Calculated properties

monoclinic Y4Al2S (C2/m)
functional: r2SCAN
magnitude of the S quadrupole coupling constant: 1.46 MHz
highest pure quadrupole resonance frequency of sulfur: 0.731 MHz

orthorhombic lanthanum monogermanide (Pnma)
functional: r2SCAN
magnitude of the Ge quadrupole coupling constant: 54.0 MHz
highest pure quadrupole resonance frequency of germanium: 8.87 MHz

hexagonal NaSrPt6B2 (P6/mmm)
functional: r2SCAN
magnitude of the B quadrupole coupling constant: 0.133 MHz
highest pure quadrupole resonance frequency of boron: 0.066 MHz

tetragonal ScZr2Au (P4mm)
functional: r2SCAN
magnitude of the Au quadrupole coupling constant: 209 MHz
highest pure quadrupole resonance frequency of gold: 105 MHz

orthorhombic MgAuZn2 (Cmcm)
functional: r2SCAN
magnitude of the Au quadrupole coupling constant: 89.5 MHz
highest pure quadrupole resonance frequency of gold: 48.2 MHz

monoclinic Cu2AuZn2 (C2/m)
functional: r2SCAN
magnitude of the Au quadrupole coupling constant: 162 MHz
highest pure quadrupole resonance frequency of gold: 81.5 MHz

tetragonal Ba2Pd4AuBi3 (P-4m2)
functional: r2SCAN+rVV10
magnitude of the Au quadrupole coupling constant: 193 MHz
highest pure quadrupole resonance frequency of gold: 96.3 MHz

tetragonal Sc2IrPt3Ge4 (P-4m2)
functional: r2SCAN
magnitude of the Ir quadrupole coupling constant: 89.6 MHz
highest pure quadrupole resonance frequency of iridium: 44.8 MHz

triclinic V2Pd3Au2 (P-1)
functional: r2SCAN
magnitude of the Au quadrupole coupling constant: 59.6 MHz
highest pure quadrupole resonance frequency of gold: 32.8 MHz

tetragonal LaIr4In6 (I-42m)
functional: r2SCAN
magnitude of the Ir quadrupole coupling constant: 397 MHz
highest pure quadrupole resonance frequency of iridium: 199 MHz

tetragonal K2AuCl4 (P4/mmm)
functional: r2SCAN+rVV10
magnitude of the Au quadrupole coupling constant: 310 MHz
highest pure quadrupole resonance frequency of gold: 155 MHz

monoclinic CoRuRh2Ir4 (P2/m)
functional: r2SCAN
magnitude of the Ru quadrupole coupling constant: 23.3 MHz
highest pure quadrupole resonance frequency of ruthenium: 6.50 MHz

Ti2Ni2IrPdAl2 (P-4m2)
functional: r2SCAN
magnitude of the Ir quadrupole coupling constant: 17.7 MHz
highest pure quadrupole resonance frequency of iridium: 8.98 MHz

SrIrZnSn (R3m)
functional: r2SCAN
magnitude of the Ir quadrupole coupling constant: 523 MHz
highest pure quadrupole resonance frequency of iridium: 262 MHz

Sc2IrPt3Si4 (P-4m2)
functional: r2SCAN
magnitude of the Ir quadrupole coupling constant: 169 MHz
highest pure quadrupole resonance frequency of iridium: 84.6 MHz

monoclinic Ba8PtAg2Au (P2/m)
functional: r2SCAN
magnitude of the Au quadrupole coupling constant: 45.9 MHz
highest pure quadrupole resonance frequency of gold: 26.0 MHz

tetragonal HfAu2 (I4/mmm)
functional: r2SCAN
magnitude of the Au quadrupole coupling constant: 58.8 MHz
highest pure quadrupole resonance frequency of gold: 29.4 MHz

tetragonal BaAu2O4 (I4_1/a)
functional: r2SCAN
magnitude of the Au quadrupole coupling constant: 166 MHz
highest pure quadrupole resonance frequency of gold: 85.2 MHz

rhombohedral PdAu2Sn3 (R-3c)
functional: r2SCAN
magnitude of the Au quadrupole coupling constant: 202 MHz
highest pure quadrupole resonance frequency of gold: 101 MHz

orthorhombic Na2LiHgBr5 (Cmc2_1)
functional: r2SCAN+rVV10
magnitude of the Hg quadrupole coupling constant: 90.0 MHz
highest pure quadrupole resonance frequency of mercury: 45.3 MHz

CaAuCdIn (Cmc21)
functional: r2SCAN
magnitude of the Au quadrupole coupling constant: 217 MHz
highest pure quadrupole resonance frequency of gold: 108 MHz

tetragonal YRhIrGe2 (I-4m2)
functional: r2SCAN
magnitude of the Ir quadrupole coupling constant: 67.7 MHz
highest pure quadrupole resonance frequency of iridium: 33.9 MHz

TiIrSi (P-62m)
functional: r2SCAN
magnitude of the Ir quadrupole coupling constant: 73.7 MHz
highest pure quadrupole resonance frequency of iridium: 37.5 MHz

monoclinic ZnAu2Cl8 (C2/c)
functional: r2SCAN+rVV10
magnitude of the Au quadrupole coupling constant: 53.6 MHz
highest pure quadrupole resonance frequency of gold: 29.4 MHz

trigonal SrHgNiF6 (P-31c)
functional: r2SCAN+U
magnitude of the Hg quadrupole coupling constant: 115 MHz
highest pure quadrupole resonance frequency of mercury: 57.5 MHz
main component V_zz of the EFG tensor at Ni: -0.019 ×10²¹ V/m²
magnitude of the Ni quadrupole coupling constant: 0.075 MHz
highest pure quadrupole resonance frequency of nickel: 0.037 MHz

hexagonal La5In3Br (P6_3/mcm)
functional: r2SCAN
magnitude of the Br quadrupole coupling constant: 26.3 MHz
highest pure quadrupole resonance frequency of bromine: 13.2 MHz

pyrochlore Ca2Ir2O7
functional: r2SCAN
magnitude of the Ir quadrupole coupling constant: 405 MHz
highest pure quadrupole resonance frequency of iridium: 203 MHz

orthorhombic BaIr2Zn3 (Cmcm)
functional: r2SCAN
magnitude of the Ir quadrupole coupling constant: 743 MHz
highest pure quadrupole resonance frequency of iridium: 378 MHz

cubic Hg2Ta2O7 (Fd-3m)
functional: r2SCAN
magnitude of the Ta quadrupole coupling constant: 135 MHz
highest pure quadrupole resonance frequency of tantalum: 28.8 MHz

tetragonal CaAu2ZnGa (I-4m2)
functional: r2SCAN
magnitude of the Au quadrupole coupling constant: 219 MHz
highest pure quadrupole resonance frequency of gold: 113 MHz

trigonal Mg6Ir2Au (P-3m1)
functional: r2SCAN
magnitude of the Au quadrupole coupling constant: 33.8 MHz
highest pure quadrupole resonance frequency of gold: 16.9 MHz

monoclinic Li4AlOsO6 (C2)
functional: r2SCAN
magnitude of the Os quadrupole coupling constant: 126 MHz
highest pure quadrupole resonance frequency of osmium: 64.1 MHz